Q: What does PBE give for ordered KSnAs$_{0.5}$Sb$_{0.5}$ [No. 156] (+2% uniaxial strain parallel to [1-100]) (remark: doubtful: the gap is so narrow that the bands may be inverted)?
A: The mean electron mass is 0.24 m_e.

Task: estimate the PBE+D3(BJ) result for ordered MoS$_{0.5}$Se$_{1.5}$ [No. 156] ([1-100]–[11-20] shear strain: +3%) (remark: doubtful).
Answer: mean electron mass 0.56 m_e

Q: What does PBEsol give for Al$_2$GaScSb$_4$ [No. 8] (remark: doubtful)?
A: The mean electron mass is 0.31 m_e.

Task: estimate the PBEsol result for Ta$_2$O$_5$ (ditantalum pentoxide) [No. 59] (+3% strain along the [001] axis, no transverse cell relaxation).
Answer: mean electron mass 0.53 m_e